Calculated properties

Formula; Symmetry; Theory; Result
monoclinic Nb2TiHfC4; P2/m, #10; r²SCAN; "absorptive part of the interband relative permittivity at 3 eV 16; absorptive part of the interband relative permittivity at 5 eV 11"
La2Ag2Zn; C2/m; r²SCAN; modulus of hydrostatic compression 52.4 GPa
cubic SnHfSr2O6; Fm-3m, #225; r²SCAN; "occupation n_5d per Hf atom 1.8; centre of gravity of the occupied Hf 5d states with respect to the top of the valence band -3.00 eV; occupation n_5s per Sn atom 0.6; centre of gravity of the occupied Sn 5s states with respect to the top of the valence band -6.36 eV; occupation n_5p per Sn atom 0.9; centre of gravity of the occupied Sn 5p states with respect to the top of the valence band -3.86 eV"
monoclinic TaU3K2O12; C2/m, #12; r²SCAN+U; electron effective mass along b 13 m₀
orthorhombic RuZrY2; Imm2, #44; r²SCAN; "absorptive part of the interband relative permittivity at 3 eV 14; absorptive part of the interband relative permittivity at 5 eV 8.5"
tetragonal Zn3AuLa4; P4/mmm, #123; r²SCAN; "occupation n_5d per La atom 2.5; band center ε_5d − EF of occupied La states -1.71 eV; occupation n_4f per La atom 0.2; band center ε_4f − EF of occupied La states -1.21 eV; occupation n_5d per Au atom 9.6; band center ε_5d − EF of occupied Au states -4.91 eV"
hexagonal Sr3Ba3Sb4As2; P-62m, #189; r²SCAN+rVV10; "electron density-of-states effective mass 0.49 m₀; conduction band effective density of states Nc at 300 K 8.6e+18 cm⁻³; splitting between the lowest and second-lowest conduction bands 0.20 eV; hole effective mass mh* 0.67 m₀; hole DOS effective mass 1.1 m₀; valence-band effective DOS at 300 K 2.8e+19 cm⁻³"
tetragonal SnIn2PdSr; I4mm, #107; r²SCAN; ρλ along the worst axis 16.6 ×10⁻¹⁶ Ω m²
Hf4InC3; P63/mmc; r²SCAN; "stiffness matrix element C11 382 GPa; stiffness matrix element C12 84.7 GPa; stiffness matrix element C13 80.0 GPa; stiffness matrix element C33 315 GPa; stiffness matrix element C44 118 GPa"
cubic InCuPtRh; F-43m, #216; r²SCAN; "absorptive part of the interband relative permittivity at 0.5 eV 16; absorptive part of the interband relative permittivity at 0.75 eV 22; absorptive part of the interband relative permittivity at 1 eV 31; absorptive part of the interband relative permittivity at 1.25 eV 29; absorptive part of the interband relative permittivity at 1.5 eV 23; absorptive part of the interband relative permittivity at 2 eV 18"
hexagonal GaMnY3S7; P6_3, #173; r²SCAN; "valence-band hole effective mass within the ab plane 2.8 m₀; c-axis hole effective mass 2.2 m₀"
monoclinic HgNaCsCl4; P2_1/m, #11; r²SCAN+rVV10; "electric field gradient (EFG) Vzz at cesium nuclei -3.73 ×10²¹ V/m²; asymmetry parameter of the electric field gradient at Cs 0.18; magnitude of CQ(Cs) 0.310 MHz; highest ν_NQR(Cs) 0.066 MHz; electric field gradient (EFG) Vzz at sodium nuclei 0.72 ×10²¹ V/m²; asymmetry parameter of the electric field gradient at Na 0.51"
alpha-U; -; r²SCAN; "absorptive part of the interband relative permittivity at 0.5 eV 135; absorptive part of the interband relative permittivity at 0.75 eV 91; absorptive part of the interband relative permittivity at 1 eV 80; absorptive part of the interband relative permittivity at 1.25 eV 75; absorptive part of the interband relative permittivity at 1.5 eV 61; absorptive part of the interband relative permittivity at 2 eV 44"
Zr2Ti3Ru; R-3m; r²SCAN; "Zr-4d N(EF) per eV per Zr atom 0.98; Ti-3d N(EF) per eV per Ti atom 1.12; Ru-4d N(EF) per eV per Ru atom 0.10"
LaMg4Si2; P42/mnm; r²SCAN; "CIELAB lightness L* 79; a* 1; CIELAB yellow-blue coordinate b* 3; CIELAB chroma 3"
SrZn2In5; Immm; r²SCAN; "absorptive part of the interband relative permittivity at 0.5 eV 76; absorptive part of the interband relative permittivity at 0.75 eV 95; absorptive part of the interband relative permittivity at 1 eV 82; absorptive part of the interband relative permittivity at 1.25 eV 63; absorptive part of the interband relative permittivity at 1.5 eV 50; absorptive part of the interband relative permittivity at 2 eV 28"
monoclinic AcNd2Na3Te6; C2/m, #12; r²SCAN+rVV10; formation energy from the elements -1.6 eV atom⁻¹
orthorhombic Au10MgSr; Pmmm, #47; r²SCAN; "first-neighbor distance r(Au–Au) 2.72 angstrom; nearest-neighbour bond length d(Mg–Au) 2.87 angstrom; nearest-neighbour bond length d(Sr–Au) 3.30 angstrom"
orthorhombic PuCrGa2O8; Cmmm, #65; r²SCAN; Js 0.36 T
tetragonal Al2Cu2Ca; I4/mmm, #139; r²SCAN; "magnitude of CQ(Cu) 6.15 MHz; highest ν_NQR(Cu) 3.08 MHz; electric field gradient (EFG) Vzz at aluminum nuclei 0.74 ×10²¹ V/m²; asymmetry parameter of the electric field gradient at Al 0.00; magnitude of CQ(Al) 2.63 MHz; highest ν_NQR(Al) 0.789 MHz"
Y2CuAs2; P63/mmc; r²SCAN; "occupation n_4d per Y atom 2.1; occupation n_3d per Cu atom 9.7; band center ε_3d − EF of occupied Cu states -3.86 eV; occupation n_4s per As atom 1.5; band center ε_4s − EF of occupied As states -11.59 eV; occupation n_4p per As atom 4.0"
trigonal In4Ti8CN3; P-3m1, #164; r²SCAN; "unscreened Drude plasma energy 2.84 eV; lowest bare plasma energy over all polarisations 1.97 eV; lowest volume plasmon energy Ep 14.37 eV; solar absorptance of an opaque sample 47 %; luminous transmittance T_lum for a 10 nm thin film 22 %; hyperbolic bandwidth 0.00 eV"
orthorhombic ordered ZrSe1.5S0.5; Pmn2_1, #31; HSE06; computed electronic band gap 1.2 eV
Sr2Ag2Zn3; C2/m; r²SCAN; "absorptive part of the interband relative permittivity at 0.5 eV 81; absorptive part of the interband relative permittivity at 0.75 eV 43; absorptive part of the interband relative permittivity at 1 eV 34; absorptive part of the interband relative permittivity at 1.25 eV 21; absorptive part of the interband relative permittivity at 1.5 eV 14; absorptive part of the interband relative permittivity at 2 eV 8.8"